Computed values

[r2SCAN] rhombohedral Y4Zn3Ga (R-3m, #166): formation energy per atom = -0.5 eV per atom